r2SCAN meta-GGA gives LaAg2Si2 [I4/mmm] an energy of formation of -0.49 eV per atom.